Calculations on thermal ALD of Ni2Si on Ni-terminated δ-Ni2Si(100) (axes b < a < c) from NiCp(NO), then Si2Cl6, then H2 (doses: 10 Pa for 2 s then 100 Pa for 10 s then 100 Pa for 10 s, with 5 s purges) with a mean-field microkinetic model on r2SCAN+rVV10//rev-vdW-DF2 (worse than guessing on published processes) (remark: this model missed its lab check; the precursor already loosens a ligand as it lands; the model has no sink for the precursor's carbon, so any that stays limits growth; self-limited growth) yield a net Ni GPC at 300 °C of 5.3 atoms/nm², a net Si GPC at 300 °C of 2.2 atoms/nm², a net Ni GPC at 400 °C of 7.2 atoms/nm² and a net Si GPC at 400 °C of 2.5 atoms/nm².
With a mean-field microkinetic model on rev-vdW-DF2 (worse than guessing on published processes), we obtain for thermal ALD of NiSi on Ni/Si-terminated NiSi(111) from Ni(dmap)2, then SiH4 (doses: 10 Pa for 2 s then 100 Pa for 10 s, with 5 s purges, dmap: 1-dimethylamino-2-propoxide) (remark: this model missed its lab check; the precursor already loosens a ligand as it lands; the model has no sink for the precursor's carbon, so any that stays limits growth; saturation is unsure, as dense layers rebuild the surface; no growth of NiSi, with solid SiO2 favoured; that may be false, as this functional puts deposition too far uphill; not yet steady) a net Ni GPC at 400 °C of 0.015 atoms/nm² and a net Si GPC at 400 °C of 0.029 atoms/nm².
Calculations on NiSi₂ deposition by thermal ALD on (111)-oriented, silicon-terminated NiSi₂ exposed to bis(cyclopentadienyl)nickel(II) and then SiH₃N(CH₃)₂ in each cycle (doses: 10 Pa for 2 s then 100 Pa for 10 s, with 5 s purges) with a mean-field microkinetic model on rev-vdW-DF2 (worse than guessing on published processes) (remark: this model missed its lab check; growth from the precursor alone may be false; the model has no sink for the precursor's carbon, so any that stays limits growth; self-limited growth, with solid C favoured; the amount may depend on the film's assumed reach) yield a net Ni GPC at 100 °C of 5.4 atoms/nm² and a net Si GPC at 100 °C of 8.0 atoms/nm².